First-principles data

PBEsol gives a (001) slab of RhAs2 [P2_1/c] (film 5.6 angstroms in thickness) an average nearest-neighbor distance of 2.362 Å, a distance between the top and bottom atomic planes of the slab of 3.390 Å and a shortest interatomic distance of 2.335 Å. HSE06 gives a (100) slab of KLi2SbSe4 [I-42m] (film 3.5 angstroms in thickness) an E_vac − E_VBM of 6.35 eV. r2SCAN gives a (010) slab of Ni4GeSi3 [Pmn2_1] (film 10.4 angstroms in thickness) a specific surface energy of 2.32 J/m². r2SCAN gives Nb2RhAu2 [Immm] a N(E) within ~0.2 eV of EF of 0.671 states/eV per atom. SevenNet-0 (machine-learned potential) predicts that Sr4Hf3TiO11 [Pm] has a cell volume per atom of 14.4 Å³/atom. HSE06 gives ULa2O6 [P-3m1] a cell volume per atom of 14.3 Å³/atom. HSE06 predicts that Nb_Y in tetragonal YC2 [I4/mmm] (substituted fraction x = 1/8) has a N(E) within ~0.4 eV of EF of 0.217 states/eV per atom. r2SCAN predicts that HfTi3Ni2Si4 [Amm2] has a polycrystalline transverse sound velocity of 4.094 km/s and an elastic Debye temperature θD of 558.1 K. BEEF-vdW gives a (110) slab of AgSn4Se5 [I4/m] (film 19.6 angstroms in thickness) an electron work function of 4.76 eV. HSE06 gives the (10-10) surface of Ca2Pd6As3 [P-62m] (12.6 Å film) an electron work function of 3.96 eV. optB88-vdW gives As_Te (site 2 of 4) in TaWS2Te2 [P3m1] (substituted fraction x = 1/12) (remark: doubtful: the average over energy may be far from the value at the Fermi level itself, and can even change the other way) a N(E) within ~0.4 eV of EF of 0.519 states/eV per atom. PET-MAD-S 1.6 (machine-learned potential) gives HfZr2Se3Te3 [Cm] (remark: doubtful: it includes the strain energy of another functional's geometry) a formation energy per atom of -1.30 eV/atom.